Computed values

aqueous [Ni(H$_2$PO$_2$)(H$_2$O)$_5$]⁺ ion, octahedral, triplet, ligand bound by 1 O; ligand, in any protonation state: hypophosphite by B3LYP-D4/C-PCM with no outer waters => Ni–O(ligand) bond length 2.042 Å, min. Ni–water bond length 2.090 Å, length of the longest nickel–water bond 2.104 Å
aqueous [Ni(HO2)2(H2O)4], octahedral, triplet, ligand bound by 2 O, protonated at O ×2; ligand, in any protonation state: peroxide by B3LYP-D4/C-PCM with no outer waters => Ni–O(ligand) bond length 2.020 Å, Ni–O(H2O) bond length 2.141 Å
aqueous [Ni(H3SiO4)(OH)(H2O)4], octahedral, triplet, ligand bound by 1 O, protonated at O ×3; ligand, in any protonation state: silicate by B3LYP-D4/C-PCM with no outer waters => Ni–O(ligand) bond length 2.035 Å, Ni–OH bond length 2.019 Å, min. Ni–water bond length 2.141 Å, length of the longest nickel–water bond 2.154 Å